Within B2GP-PLYP-D3(BJ)//ωB97X-D3(BJ), the gas-phase dissociation SnMeCl3 → SnMeCl2 + Cl (remark: not checked against measurements) is found to have a bond strength (BDE, 0 K) of 3.73 eV.
A neutral As atom on Si's site in 4H-SiC(0001) with hydrogen surface termination (0.98 nm² supercell) was studied in r²SCAN+rVV10 (remark: a state is metallic, and so sensitive to the k-mesh), where its mean length of the As atom's bonds to the host (in the top atomic layer) equals 1.92 Å, its mean length of the As atom's bonds to the host (in the third atomic layer) equals 1.93 Å and its mean length of the As atom's bonds to the host (in the fifth atomic layer) equals 1.93 Å.
Within PBEsol at r²SCAN's lattice, a defect pair of Ba incorporated on the Hf sublattice and interstitial H (Ba(Hf)–Hᵢ) in monoclinic HfO₂ (charge -1, C1 symmetry, local vibrational mode: the highest of 2, mainly a stretch of O-H) is found to have a harmonic wavenumber of 3327 cm^-1.
Within DFT-HSE06, B incorporated on the O sublattice (B(O)) in rock-salt MgO (+3 charge state, B relaxes to an interstitial-like position next to the vacated site) is found to have a d(B–Mg) for the 5th–7th nearest Mg atoms among those neighbouring B or its original site of 3.59 angstrom and a stretching constant k(B–Mg) for the 5th–7th nearest Mg among atoms neighboring B or its starting site of 0.9 eV/Å².